Calculated properties

Ca3UAs4 [I4/mmm]; r2SCAN+rVV10; E_f: -1.20 eV per atom
Ba₃SrCa₂Mo₂O₁₂ [P4̄m2]; DFT-r2SCAN; E_f: -2.94 eV per atom
Th [Fm-3m], no spin; DFT-r2SCAN; E_f: 0.00 eV per atom
AgSb₄Se₇ [P3̄m1]; r2SCAN+rVV10; E_f: -0.25 eV per atom
UZr₃Tc₄ [Pmmm]; DFT-r2SCAN; E_f: -0.39 eV per atom
LiSr₂Cu₂ [Cmmm]; DFT-r2SCAN; E_f: -0.02 eV per atom
HfZr2N4 [Cmcm]; DFT-r2SCAN; E_f: -1.77 eV per atom
Gd₂CoOs₃Ge₄ [P4̄m2]; DFT-r2SCAN; E_f: -0.44 eV per atom
BiTaO4 [Pnna]; DFT-r2SCAN; E_f: -2.43 eV per atom
MgHg₂Cd₂Te₅ [I4̄m2]; r2SCAN+rVV10; E_f: -0.47 eV per atom
GaV₂O₅ [P1̄]; r2SCAN+U; E_f: -2.40 eV per atom
CaInSb [Cmcm]; vdW-DF-cx; E_f: -0.65 eV per atom